[mBJ] HfO₉Pb₃Sn₂ [Cmmm]: mean electron mass = 0.39 m_e
[PBE+U] CoCrNaO₄ [Pmmn]: net moment = 0.29 μB/atom
[HSE06] SnGe4Si [P21]: calculated band gap = 0.55 eV
[PBE] GeHf₂SiTe₈ [Pmmm]: volume = 31.7 Å³/atom
[LDA] NbO₁₀Ta₃ [Pm] (remark: doubtful: it includes the strain energy of another functional's geometry): energy of formation = -3.11 eV/atom
[PBE+U] F₂MnO₂Sb [C2/c]: lattice constant a = 11.71 Å, lattice constant b = 5.154 Å, lattice constant c = 5.700 Å, β of the conventional cell = 104.0 °
[r2SCAN] O₆V₃Zn [Cmmm]: net moment = 0.42 μB/atom
[PBE] AsGaMo₆ [Pm-3], +2% biaxial strain in the (001) plane: volume = 15.7 Å³/atom
[PBE] Mo₂N₅Si₂V [R3m], +1.5% uniaxial strain along [0001]: density of states within about 0.2 eV of the Fermi level = 0.412 states/eV per atom
[PET-OMAD-S (machine-learned potential)] magnesium tin nitride [P3m1], at 5 GPa: lowest optical phonon at the zone centre (negative if imaginary) = 120.4 cm⁻¹
[revPBE+D3(BJ)] CdMg₂O₄Zn [Pm], +1.6% biaxial strain in the (001) plane: calculated band gap = 1.28 eV
[r2SCAN] Mo₃S₈W [Imm2] (remark: doubtful): mean electron mass = 0.57 m_e